Computed values

- an intermediate of the gas-phase ligand exchange IrF6 + Ga(CH3)3 → Ir(CH3)F5 + Ga(CH3)2F, quartet, whose only reacting bonds are the old Ir-F and the new Ga-F: ωB97X-D3(BJ) molar entropy at 298 K and 1 bar referenced to the isolated reactants -94.3 J/(mol K), d(F–Ga) of the additional bond between the reactants 2.05 Å, F-Ga Mayer bond order (extra bond between the reactants) 0.36, Hirshfeld charge of the first reactant fragment -0.32 e, net spin population on the first reactant fragment 2.00
- an intermediate of the gas-phase oxidative addition NbCp(CO)3 + CH4 → NbH(CH3)Cp(CO)3, singlet, with both the old and the new bonds, off the path: ωB97X-D3(BJ) molar entropy at 298 K and 1 bar referenced to the isolated reactants -130.4 J/(mol K), Hirshfeld charge of the first reactant fragment -0.08 e
- RC of the gas-phase protolysis Cu(acac)2 + HN(CH₃)₂ -> Cu(N(CH₃)₂)(acac) + Hacac, doublet; Hacac: acetylacetone (enol), acac: acetylacetonate: ωB97X-D3(BJ) molar entropy at 298 K and 1 bar referenced to the isolated reactants -161.7 J/(mol K), Hirshfeld charge of the first reactant fragment -0.09 e, net spin population on the first reactant fragment 1.00
- initial complex formed between Sc(NH₂)₂Cl and NH₃ in the gas phase before protolytic cleavage to Sc(NH₂)₃ and HCl, singlet: ωB97X-D3(BJ) molar entropy at 298 K and 1 bar referenced to the isolated reactants -125.7 J/(mol K), Hirshfeld charge of the first reactant fragment -0.28 e
- the reactant complex of the gas-phase ligand exchange SiHCl(CH3)2 + Al(CH3)3 → SiH(CH3)3 + Al(CH3)2Cl, singlet: ωB97X-D3(BJ) molar entropy at 298 K and 1 bar referenced to the isolated reactants -160.8 J/(mol K), Hirshfeld charge of the first reactant fragment 0.24 e
- exit-channel complex of the gas-phase InF₃ + In(CH₃)₃ → In(CH₃)F₂ + In(CH₃)₂F ligand exchange, singlet: ωB97X-D3(BJ) molar entropy at 298 K and 1 bar referenced to the isolated reactants -166.4 J/(mol K), d(F–In) of the additional bond between the reactants 2.19 Å, F-In Mayer bond order (extra bond between the reactants) 0.32, Hirshfeld charge of the first reactant fragment -0.28 e
- reactant complex of the gas-phase reaction Ru(C2H5)Cp(CO)2 + SiCl(OSiH3)3 → Ru(C2H5)Cl(CO)2 + Si(OSiH3)3(cyclo[CHCHCHCHCH]), singlet; second reactant: a molecular model of a chloride; surface modeled: silica: ωB97X-D3(BJ) molar entropy at 298 K and 1 bar referenced to the isolated reactants -201.9 J/(mol K), Hirshfeld charge of the first reactant fragment 0.04 e
- exit-channel complex of the gas-phase SiHBr₃ + AlH₃ → SiH₂Br₂ + AlH₂Br ligand exchange, singlet: ωB97X-D3(BJ) molar entropy at 298 K and 1 bar referenced to the isolated reactants -130.3 J/(mol K), d(Br–Al) of the additional bond between the reactants 2.63 Å, Br-Al Mayer bond order (extra bond between the reactants) 0.38, Hirshfeld charge of the first reactant fragment 0.04 e
- reactant adduct in the vapor-phase ligand-exchange step RhF₆ + TiCl₄ → RhClF₅ + TiCl₃F, quartet: ωB97X-D3(BJ) molar entropy at 298 K and 1 bar referenced to the isolated reactants -142.7 J/(mol K), d(F–Ti) of the additional bond between the reactants 2.11 Å, F-Ti Mayer bond order (extra bond between the reactants) 0.33, Hirshfeld charge of the first reactant fragment -0.21 e, net spin population on the first reactant fragment 2.00
- reactant complex of the gas-phase abstraction Rh(EtCp)(CO)2 + F → Rh(cyclo[C(CHCH3)CHCHCHCH])(CO)2 + HF, doublet: ωB97X-D3(BJ) molar entropy at 298 K and 1 bar referenced to the isolated reactants -118.7 J/(mol K), d(Rh–F) of the additional bond between the reactants 2.21 Å, Rh-F Mayer bond order (extra bond between the reactants) 0.61, Hirshfeld charge of the first reactant fragment 0.45 e, net spin population on the first reactant fragment 0.78
- an intermediate of the gas-phase ligand exchange ReCl5 + AlI3 → ReCl4I + AlClI2, triplet, with both the old and the new bonds: ωB97X-D3(BJ) molar entropy at 298 K and 1 bar referenced to the isolated reactants -170.7 J/(mol K), Hirshfeld charge of the first reactant fragment 0.04 e, net spin population on the first reactant fragment 1.96
- product complex of the gas-phase ligand exchange Ru(acac)2(CO)2 + SiH(CH3)3 → RuH(acac)(CO)2 + Si(CH3)3(OC(CH3)(CHC(CH3)(O))), singlet; acac: acetylacetonate: ωB97X-D3(BJ) molar entropy at 298 K and 1 bar referenced to the isolated reactants -176.7 J/(mol K), Hirshfeld charge of the first reactant fragment -0.09 e